First-principles data

Compound, Space group, Method, Result
Au₆AlBi, "P4/mmm, #123", DFT-r2SCAN, mean Bader charge (Au) -0.46 e; mean Bader charge (Al) 2.08 e; mean Bader charge (Bi) 0.68 e
AuIn6Sn2, P-62m, DFT-r2SCAN, mean Bader charge (Au) -1.08 e; mean Bader charge (In) 0.28 e; mean Bader charge (Sn) -0.30 e
YbAl3CmO7, Cmm2, DFT-r2SCAN, mean Bader charge (Yb) 1.72 e; mean Bader charge (Al) 2.55 e; mean Bader charge (Cm) 2.15 e; mean Bader charge (O) -1.65 e
CoNi₇Pt₄, "P1̄, #2", DFT-r2SCAN, mean Bader charge (Co) 0.45 e; mean Bader charge (Ni) 0.24 e; mean Bader charge (Pt) -0.53 e